Simulation summary

OV⁰ in 3C-SiC with side C+C+C at (+2, +2, −2)% strain was studied in r2SCAN with broken-symmetry determinants, where its singlet-minus-triplet energy difference equals 0.15 eV.